First-principles data

Formula & Space group & Theory & Result \\
\hline
Sc4GaBiN & Cmcm & DFT (r2SCAN) & ħω_p 1.63 eV; Fermi velocity v$_F$ (rms) 1.96 ×10⁵ m/s; ρλ 38.5 ×10⁻¹⁶ Ω m²; minimum plasma frequency 1.55 eV; maximum plasma frequency 1.74 eV; figure of merit ρλ along the optimal transport axis 33.1 ×10⁻¹⁶ Ω m² \\
Ca$_4$In$_5$Sn$_2$ & P2/m & DFT (r2SCAN) & ħω_p 4.41 eV; Fermi velocity v$_F$ (rms) 6.34 ×10⁵ m/s; ρλ 17.6 ×10⁻¹⁶ Ω m²; minimum plasma frequency 3.41 eV; maximum plasma frequency 5.80 eV; figure of merit ρλ along the optimal transport axis 11.2 ×10⁻¹⁶ Ω m² \\
BaYIn2 & P4/mmm & DFT (r2SCAN) & ħω_p 4.12 eV; Fermi velocity v$_F$ (rms) 5.83 ×10⁵ m/s; ρλ 18.5 ×10⁻¹⁶ Ω m²; minimum plasma frequency 3.12 eV; maximum plasma frequency 4.54 eV; figure of merit ρλ along the optimal transport axis 15.4 ×10⁻¹⁶ Ω m² \\
Zr$_2$Ni$_4$Al$_3$ & Cmce & DFT (r2SCAN) & ħω_p 2.63 eV; Fermi velocity v$_F$ (rms) 2.20 ×10⁵ m/s; ρλ 17.1 ×10⁻¹⁶ Ω m²; minimum plasma frequency 2.45 eV; maximum plasma frequency 2.84 eV; figure of merit ρλ along the optimal transport axis 15.0 ×10⁻¹⁶ Ω m² \\
Sr$_2$Rh$_2$Sn & Fdd2 & DFT (r2SCAN) & ħω_p 2.35 eV; Fermi velocity v$_F$ (rms) 2.90 ×10⁵ m/s; ρλ 28.8 ×10⁻¹⁶ Ω m²; minimum plasma frequency 1.66 eV; maximum plasma frequency 2.96 eV; figure of merit ρλ along the optimal transport axis 20.3 ×10⁻¹⁶ Ω m² \\
Zr$_4$MnIr$_3$ & I4/mmm & DFT (r2SCAN) & ħω_p 3.82 eV; Fermi velocity v$_F$ (rms) 3.46 ×10⁵ m/s; ρλ 12.9 ×10⁻¹⁶ Ω m²; minimum plasma frequency 3.38 eV; maximum plasma frequency 4.02 eV; figure of merit ρλ along the optimal transport axis 11.5 ×10⁻¹⁶ Ω m² \\
TiV$_2$B$_2$ & P4/mbm & DFT (r2SCAN) & ħω_p 4.57 eV; Fermi velocity v$_F$ (rms) 3.55 ×10⁵ m/s; ρλ 8.72 ×10⁻¹⁶ Ω m²; minimum plasma frequency 4.10 eV; maximum plasma frequency 5.39 eV; figure of merit ρλ along the optimal transport axis 6.08 ×10⁻¹⁶ Ω m² \\
SrMgAl4 & P6/mmm & DFT (r2SCAN) & ħω_p 6.39 eV; Fermi velocity v$_F$ (rms) 8.60 ×10⁵ m/s; ρλ 11.2 ×10⁻¹⁶ Ω m²; minimum plasma frequency 4.39 eV; maximum plasma frequency 7.19 eV; figure of merit ρλ along the optimal transport axis 9.29 ×10⁻¹⁶ Ω m² \\
VW$_2$Mo$_2$ & C2/m & DFT (r2SCAN) & ħω_p 6.84 eV; Fermi velocity v$_F$ (rms) 7.99 ×10⁵ m/s; ρλ 8.79 ×10⁻¹⁶ Ω m²; minimum plasma frequency 6.47 eV; maximum plasma frequency 7.33 eV; figure of merit ρλ along the optimal transport axis 7.79 ×10⁻¹⁶ Ω m² \\
Ca2ScS3 & P-3m1 & DFT (r2SCAN) & ħω_p 3.11 eV; Fermi velocity v$_F$ (rms) 5.24 ×10⁵ m/s; ρλ 27.2 ×10⁻¹⁶ Ω m²; minimum plasma frequency 1.40 eV; maximum plasma frequency 3.68 eV; figure of merit ρλ along the optimal transport axis 19.5 ×10⁻¹⁶ Ω m² \\
RhPt$_5$Zn$_4$ & P4/mmm & DFT (r2SCAN) & ħω_p 6.08 eV; Fermi velocity v$_F$ (rms) 7.55 ×10⁵ m/s; ρλ 11.2 ×10⁻¹⁶ Ω m²; minimum plasma frequency 5.16 eV; maximum plasma frequency 6.49 eV; figure of merit ρλ along the optimal transport axis 9.44 ×10⁻¹⁶ Ω m² \\
TbNiBC & P4/nmm & DFT (r2SCAN) & ħω_p 3.42 eV; Fermi velocity v$_F$ (rms) 5.72 ×10⁵ m/s; ρλ 26.1 ×10⁻¹⁶ Ω m²; minimum plasma frequency 3.28 eV; maximum plasma frequency 3.49 eV; figure of merit ρλ along the optimal transport axis 26.1 ×10⁻¹⁶ Ω m² \\
Na$_2$CeSnI$_8$ & P2/m & r2SCAN+rVV10 & ħω_p 1.17 eV; Fermi velocity v$_F$ (rms) 1.47 ×10⁵ m/s; ρλ 81.3 ×10⁻¹⁶ Ω m²; minimum plasma frequency 0.23 eV; maximum plasma frequency 1.83 eV; figure of merit ρλ along the optimal transport axis 34.0 ×10⁻¹⁶ Ω m² \\
YPd6Sn & P4/mmm & DFT (r2SCAN) & ħω_p 3.74 eV; Fermi velocity v$_F$ (rms) 6.57 ×10⁵ m/s; ρλ 24.2 ×10⁻¹⁶ Ω m²; minimum plasma frequency 3.69 eV; maximum plasma frequency 3.85 eV; figure of merit ρλ along the optimal transport axis 22.4 ×10⁻¹⁶ Ω m² \\
Y$_3$IrGa$_5$ & P-62m & DFT (r2SCAN) & ħω_p 3.11 eV; Fermi velocity v$_F$ (rms) 4.90 ×10⁵ m/s; ρλ 26.1 ×10⁻¹⁶ Ω m²; minimum plasma frequency 2.94 eV; maximum plasma frequency 3.19 eV; figure of merit ρλ along the optimal transport axis 25.0 ×10⁻¹⁶ Ω m² \\
Ag$_7$Au$_2$In$_2$ & C2/m & DFT (r2SCAN) & ħω_p 6.45 eV; Fermi velocity v$_F$ (rms) 10.2 ×10⁵ m/s; ρλ 12.7 ×10⁻¹⁶ Ω m²; minimum plasma frequency 6.32 eV; maximum plasma frequency 6.60 eV; figure of merit ρλ along the optimal transport axis 12.3 ×10⁻¹⁶ Ω m² \\
cubic Ba$_{2}$O$_{6}$RhTi & Fm$\bar{3}$m & DFT (r2SCAN) & ħω_p 1.95 eV; Fermi velocity v$_F$ (rms) 2.34 ×10⁵ m/s; ρλ 31.2 ×10⁻¹⁶ Ω m²; spin polarization of the current -100 % \\
SrCaLa$_2$Co & P4/mmm & DFT (r2SCAN) & ħω_p 2.74 eV; Fermi velocity v$_F$ (rms) 3.28 ×10⁵ m/s; ρλ 23.2 ×10⁻¹⁶ Ω m²; minimum plasma frequency 2.70 eV; maximum plasma frequency 2.75 eV; figure of merit ρλ along the optimal transport axis 22.9 ×10⁻¹⁶ Ω m² \\
Ti$_2$Ni$_9$Pt & P4/mmm & DFT (r2SCAN) & ħω_p 3.38 eV; Fermi velocity v$_F$ (rms) 2.47 ×10⁵ m/s; ρλ 13.4 ×10⁻¹⁶ Ω m²; minimum plasma frequency 1.81 eV; maximum plasma frequency 3.94 eV; figure of merit ρλ along the optimal transport axis 10.1 ×10⁻¹⁶ Ω m² \\
Sc$_6$CoZn$_5$ & Cmmm & DFT (r2SCAN) & ħω_p 3.30 eV; Fermi velocity v$_F$ (rms) 3.41 ×10⁵ m/s; ρλ 16.4 ×10⁻¹⁶ Ω m²; minimum plasma frequency 2.50 eV; maximum plasma frequency 3.84 eV; figure of merit ρλ along the optimal transport axis 12.2 ×10⁻¹⁶ Ω m² \\
NiAgBi$_2$ & P-3m1 & DFT (r2SCAN) & ħω_p 5.37 eV; Fermi velocity v$_F$ (rms) 8.28 ×10⁵ m/s; ρλ 14.6 ×10⁻¹⁶ Ω m²; minimum plasma frequency 3.88 eV; maximum plasma frequency 5.98 eV; figure of merit ρλ along the optimal transport axis 12.0 ×10⁻¹⁶ Ω m² \\
YHfNi2 & P4/mmm & DFT (r2SCAN) & ħω_p 4.78 eV; Fermi velocity v$_F$ (rms) 4.21 ×10⁵ m/s; ρλ 9.79 ×10⁻¹⁶ Ω m²; minimum plasma frequency 3.87 eV; maximum plasma frequency 5.18 eV; figure of merit ρλ along the optimal transport axis 8.61 ×10⁻¹⁶ Ω m² \\
Pt2AlSn & P21/m & DFT (r2SCAN) & ħω_p 6.30 eV; Fermi velocity v$_F$ (rms) 9.38 ×10⁵ m/s; ρλ 12.1 ×10⁻¹⁶ Ω m²; minimum plasma frequency 4.94 eV; maximum plasma frequency 7.12 eV; figure of merit ρλ along the optimal transport axis 9.65 ×10⁻¹⁶ Ω m² \\
ScPt$_2$ZnGa$_2$ & P-3m1 & DFT (r2SCAN) & ħω_p 6.07 eV; Fermi velocity v$_F$ (rms) 7.45 ×10⁵ m/s; ρλ 10.4 ×10⁻¹⁶ Ω m²; minimum plasma frequency 5.55 eV; maximum plasma frequency 6.32 eV; figure of merit ρλ along the optimal transport axis 9.99 ×10⁻¹⁶ Ω m² \\
Ca$_3$Rh$_2$H & C2/c & DFT (r2SCAN) & ħω_p 2.37 eV; Fermi velocity v$_F$ (rms) 4.45 ×10⁵ m/s; ρλ 40.6 ×10⁻¹⁶ Ω m²; minimum plasma frequency 1.69 eV; maximum plasma frequency 2.97 eV; figure of merit ρλ along the optimal transport axis 24.8 ×10⁻¹⁶ Ω m² \\
LaMg$_4$Cu$_2$ & P4$_2$/mnm & DFT (r2SCAN) & ħω_p 3.63 eV; Fermi velocity v$_F$ (rms) 4.83 ×10⁵ m/s; ρλ 20.3 ×10⁻¹⁶ Ω m²; minimum plasma frequency 3.20 eV; maximum plasma frequency 4.37 eV; figure of merit ρλ along the optimal transport axis 14.8 ×10⁻¹⁶ Ω m² \\
Sr$_3$Mn$_2$O$_5$Cl$_2$ & I4/mmm & r2SCAN+U & ħω_p 1.97 eV; Fermi velocity v$_F$ (rms) 3.53 ×10⁵ m/s; ρλ 54.3 ×10⁻¹⁶ Ω m²; minimum plasma frequency 0.10 eV; maximum plasma frequency 2.41 eV; figure of merit ρλ along the optimal transport axis 36.3 ×10⁻¹⁶ Ω m² \\
monoclinic Ba$_{4}$I$_{2}$SeTe & P2/m & r2SCAN+rVV10 & ħω_p 3.11 eV; Fermi velocity v$_F$ (rms) 5.86 ×10⁵ m/s; ρλ 31.4 ×10⁻¹⁶ Ω m²; minimum plasma frequency 3.04 eV; maximum plasma frequency 3.22 eV; figure of merit ρλ along the optimal transport axis 28.8 ×10⁻¹⁶ Ω m² \\
BaLa$_4$S$_6$ & Cmcm & r2SCAN+rVV10 & ħω_p 2.26 eV; Fermi velocity v$_F$ (rms) 4.12 ×10⁵ m/s; ρλ 42.3 ×10⁻¹⁶ Ω m²; minimum plasma frequency 0.45 eV; maximum plasma frequency 2.93 eV; figure of merit ρλ along the optimal transport axis 25.5 ×10⁻¹⁶ Ω m² \\
La$_2$CuZn$_3$Ga$_4$ & P-4m2 & DFT (r2SCAN) & ħω_p 4.82 eV; Fermi velocity v$_F$ (rms) 7.13 ×10⁵ m/s; ρλ 15.6 ×10⁻¹⁶ Ω m²; minimum plasma frequency 4.10 eV; maximum plasma frequency 5.14 eV; figure of merit ρλ along the optimal transport axis 13.5 ×10⁻¹⁶ Ω m² \\
LiPrSn$_2$ & Cmcm & DFT (r2SCAN) & ħω_p 3.27 eV; Fermi velocity v$_F$ (rms) 6.37 ×10⁵ m/s; ρλ 32.3 ×10⁻¹⁶ Ω m²; minimum plasma frequency 1.90 eV; maximum plasma frequency 3.84 eV; figure of merit ρλ along the optimal transport axis 25.3 ×10⁻¹⁶ Ω m² \\
Y$_3$Pd$_4$Al$_2$ & C2/m & DFT (r2SCAN) & ħω_p 3.87 eV; Fermi velocity v$_F$ (rms) 4.71 ×10⁵ m/s; ρλ 16.5 ×10⁻¹⁶ Ω m²; minimum plasma frequency 2.76 eV; maximum plasma frequency 4.93 eV; figure of merit ρλ along the optimal transport axis 11.3 ×10⁻¹⁶ Ω m² \\